According to r2SCAN+rVV10, a short-circuited TiC(001)/BaTiO$_{3}$(001)/TiC(001) heterostructure with BaTiO$_{3}$ in the tetragonal P4mm phase (16 cation planes thick, ending in TiO2 below and BaO above, rock-salt TiC strained to fit the film, abrupt single-domain model, polarized away from the top interface, at the interface that the polarization points away from) (remark: not checked against measurements; the electrode is strained by up to 8.2%) has an areal density of contacts between barium in the film and carbon in the electrode of 25.4 per nm², a shortest distance from a film barium atom to an electrode carbon atom of 3.40 angstrom and a mean interfacial bond length between film Ba and electrode C of 3.40 angstrom.